ordered Mg₀.₇₅Cd₀.₂₅Se [P4̄3m] | PET-OMAD-S (machine-learned potential) | polycrystalline shear wave velocity: 1.776 km/s | θD from elastic constants: 199.8 K
La₂CoNiO₆ [R3̄], sheared by +1.2% between the [112̄0] and [11̄00] axes | r2SCAN meta-GGA | mean distance to the closest neighbouring atom: 2.012 Å | smallest first-neighbour distance of cobalt: 1.891 Å | longest Co bond length in the first coordination shell: 1.899 Å
Pt2Si [I4/mmm], +2.4% biaxial strain in the (100) plane, other dimensions held | HSE06 hybrid DFT | computed electronic band gap: 0.00 eV
Mg2SnGeN4 [Pmn21] | PET-OMat-S (machine-learned potential) | formation enthalpy: -0.50 eV atom⁻¹
Y₂SiSe [P4/mmm] | GGA-PBEsol | electronic density of states near the Fermi level (within about 0.2 eV): 0.216 states/eV per atom | average electron speed at the Fermi level: 5.555 10⁵ m/s | Voigt–Reuss–Hill shear modulus: 46.40 GPa | Hill Young's modulus EH: 116.5 GPa | C11: 129.0 GPa | C12: 84.39 GPa
MgLaSn [P4/nmm] | GGA-PBEsol | resistivity–mean free path product in the basal plane: 21.49 10⁻¹⁶ Ω m² | c-axis resistivity scaling figure of merit (ρ0λ): 31.32 10⁻¹⁶ Ω m² | ν_VRH: 0.276 | longitudinal sound speed in the polycrystalline material: 4.085 km/s | polycrystalline shear wave velocity: 2.272 km/s | θD from elastic constants: 249.6 K
CdTe | HSE06 hybrid DFT | computed electronic band gap: 1.53 eV [experimental value: band gap = 1.5 eV (zinc blende)]
YHBrI [P63mc], +2% uniaxial strain along [0001], other dimensions held | rVV10 | frequency of the lowest Γ-point optical mode (negative values denote imaginary frequencies): 14.76 cm⁻¹
As₂S₂Se [R3̄m] | DFT-LDA (remark: doubtful) | hole eff. mass (directional harmonic avg.): 0.324 m_0
ordered Sr₁.₅Ca₁.₅Ag₂Zn [C2/m] | PET-OMAD-S (machine-learned potential) | formation enthalpy: -0.21 eV atom⁻¹
ordered In₀.₅Sc₀.₅N [I4̄2d] | MS1 | hole eff. mass (directional harmonic avg.): 1.726 m_0
RbPBr₆ [C2/m], biaxially strained by -1.5% in the (001) plane | HSE06 hybrid DFT | average volume per atom: 36.6 Å3/atom